{"compound": "ordered ZnS0.6Se0.2Te0.2", "space_group": "Imm2, #44", "method": "PET-MAD-S 1.6+D3(BJ) (machine-learned potential)", "remark": "without LO-TO splitting", "highest optical phonon frequency at Γ [cm⁻¹]": 319}
{"compound": "wurtzite InN", "method": "GGA-PBE", "a-axis lattice constant [Å]": 3.583, "unit cell dimension c [Å]": 5.791, "density [g/cm^3]": 6.646, "average nearest-neighbour interatomic distance [Å]": 2.184, "shortest nearest-neighbor distance [Å]": 2.184, "observed": "a = 3.54, c = 5.7 Å, density = 6.81 g/cm³ (298 K)"}
{"compound": "NbSn2(010)", "space_group": "Fddd, #70", "system": "film 7.4 angstroms in thickness", "method": "PET-OMat-S (machine-learned potential)", "surface energy γ [J/m²]": 1.1}
{"compound": "NbMoS4", "space_group": "P-3m1, #164", "method": "GGA-PBE", "remark": "doubtful", "density of electronic states g(E) within roughly 0.4 eV on either side of the Fermi level [states/eV per atom]": 0.351}
{"compound": "rock salt SrS(110)", "system": "film 12.8 angstroms in thickness", "method": "HSE06", "electron affinity χ [eV]": 1.7}
{"compound": "ordered Mg0.75Zn0.25F2", "space_group": "Pmmm, #47", "system": "neutral vacant Mg site (site 3 of 3), 36-atom host supercell", "method": "RPBE+D3", "largest local spin magnetic moment μ_spin [μB]": 0.333}
{"compound": "Bi2O2S", "space_group": "I4/mmm, #139", "system": "F atom occupying an O lattice site, 1/10 substitution", "method": "GGA-PBEsol", "a-axis lattice constant [Å]": 3.853, "unit cell dimension c [Å]": 11.90, "⟨d⟩ from the doped site to its 4 NNs [Å]": 2.461, "relative variation of the volume per atom [%]": 1.342}
{"compound": "TaSiC2", "space_group": "R3m", "system": "(11-20) surface, 6.4 Å film", "method": "GGA-PBEsol", "ionisation energy [eV]": 4.3}
{"compound": "AuSn2", "space_group": "Pbca, #61", "method": "PET-OMat-S (machine-learned potential)", "E_form [eV atom⁻¹]": -0.1, "observed": "formation enthalpy = -10.14 kcal/mol (298.15 K)"}
{"compound": "InScO3", "space_group": "C2/m", "system": "(100) surface, 17.5 Å film", "method": "vdW-DF-C09", "ionisation energy [eV]": 6.1}
{"compound": "scheelite-type SrMoO4", "space_group": "I41/a", "method": "HSEsol", "theoretical largest energy gap near the Fermi level [eV]": 5.142, "theoretical HOMO-LUMO gap [eV]": 5.142}
{"compound": "ordered CsCl0.5Br0.5", "space_group": "P4/mmm, #123", "system": "S atom occupying a Cl lattice site, 1/8 substitution", "method": "HSE06+D3(BJ)", "theoretical largest energy gap near the Fermi level [eV]": 3.312, "theoretical HOMO-LUMO gap [eV]": 1.897, "net spin magnetization integrated over the cell [μB]": 1, "largest local spin magnetic moment μ_spin [μB]": 0.505}
{"compound": "marcasite-type CuSe2(100)", "system": "film 12.7 angstroms in thickness", "method": "r²SCAN", "E_vac − EF [eV]": 5.2}
{"compound": "SrInAl2Sb", "space_group": "P3m1, #156", "method": "PET-OMAD-S (machine-learned potential)", "volume per atom [Å3/atom]": 27}
{"compound": "CaF2-type NiSi2(111)", "system": "film 12.6 angstroms in thickness", "method": "LDA", "density of electronic states g(E) within roughly 0.2 eV on either side of the Fermi level [states/eV per atom]": 0.331}
{"compound": "ZrVC2(11-20)", "space_group": "R-3m, #166", "system": "film 7.8 angstroms in thickness", "method": "r²SCAN", "surface energy γ [J/m²]": 2.9}